Calculated properties

| crystal | space group | case | method | remark | result |
|---|---|---|---|---|---|
| Mg4NiGa | I422 | - | r2SCAN meta-GGA | - | electronic DOS in a window of about ±0.2 eV centered on the Fermi energy 0.357 states/eV per atom |
| CsKIn2Pb2 | P4mm, tetragonal | +3.38% shear strain between [100] and [001] | WC | doubtful | electronic DOS in a window of about ±0.2 eV centered on the Fermi energy 0.170 states/eV per atom |
| BaLaZr2O5 | P4/mmm | on the lattice of BaLaTi2O5 | PBEsol+U | - | electronic DOS in a window of about ±0.2 eV centered on the Fermi energy 0.207 states/eV per atom |
| Pd3In | Pmm2, orthorhombic | on the lattice of Pd3Ag | r2SCAN meta-GGA | - | electronic DOS in a window of about ±0.2 eV centered on the Fermi energy 0.516 states/eV per atom; mean Fermi velocity ⟨vF⟩ 5.060 10⁵ m/s |
| Ba2AuCu | R3m, rhombohedral | - | DFT-LDA | - | electronic DOS in a window of about ±0.2 eV centered on the Fermi energy 0.677 states/eV per atom; mean Fermi velocity ⟨vF⟩ 3.516 10⁵ m/s |
| BaIrRhO6 | P312, trigonal | +1% uniaxial strain along [0001] | r2SCAN meta-GGA | - | electronic DOS in a window of about ±0.2 eV centered on the Fermi energy 0.468 states/eV per atom; E_strained − E_unstrained 0.354 meV atom⁻¹; σ (uniaxial, tension positive) 0.796 GPa |
| YHfPtPd | F-43m | - | WC | - | electronic DOS in a window of about ±0.2 eV centered on the Fermi energy 0.821 states/eV per atom; mean Fermi velocity ⟨vF⟩ 4.773 10⁵ m/s |
| Nb5In | P4/mmm | +2.4% biaxial strain in the (001) plane | r²SCAN+D3(BJ)-ATM | - | electronic DOS in a window of about ±0.2 eV centered on the Fermi energy 0.721 states/eV per atom; E_strained − E_unstrained 17.24 meV atom⁻¹; average in-plane normal stress (+ tensile, − compressive) 6.150 GPa |
| kotulskite (PdTe) | P63/mmc | -2.25% uniaxial strain along [0001], other dimensions held | DFT (PBEsol) | - | electronic DOS in a window of about ±0.2 eV centered on the Fermi energy 0.501 states/eV per atom; mean Fermi velocity ⟨vF⟩ 5.987 10⁵ m/s; E_strained − E_unstrained 6.075 meV atom⁻¹; σ (uniaxial, tension positive) -4.293 GPa |
| Sc2S | P-3m1, trigonal | - | r2SCAN meta-GGA | - | electronic DOS in a window of about ±0.2 eV centered on the Fermi energy 0.999 states/eV per atom; mean Fermi velocity ⟨vF⟩ 2.403 10⁵ m/s |
| Ti6Ga2C | P4/mmm, tetragonal | +2% uniaxial strain along [001], other dimensions held | DFT (PBEsol) | - | electronic DOS in a window of about ±0.2 eV centered on the Fermi energy 1.033 states/eV per atom; E_strained − E_unstrained 3.660 meV atom⁻¹; σ (uniaxial, tension positive) 3.813 GPa |
| LaPt2Mg2 | P4/mmm, tetragonal | - | HSE06 hybrid DFT | - | electronic DOS in a window of about ±0.2 eV centered on the Fermi energy 0.424 states/eV per atom |
| PtAl | Pmmn, orthorhombic | - | HSE12s | - | electronic DOS in a window of about ±0.2 eV centered on the Fermi energy 0.280 states/eV per atom; mean Fermi velocity ⟨vF⟩ 8.336 10⁵ m/s |
| ScAu2Zn | Fm-3m, cubic | - | TM | - | electronic DOS in a window of about ±0.2 eV centered on the Fermi energy 0.477 states/eV per atom; mean Fermi velocity ⟨vF⟩ 7.353 10⁵ m/s |
| In2Au3Sb5 | R3m, rhombohedral | - | DFT-LDA | - | electronic DOS in a window of about ±0.2 eV centered on the Fermi energy 0.607 states/eV per atom |
| Sc4AsP2Te | Cmmm | - | DFT-LDA | - | electronic DOS in a window of about ±0.2 eV centered on the Fermi energy 0.261 states/eV per atom |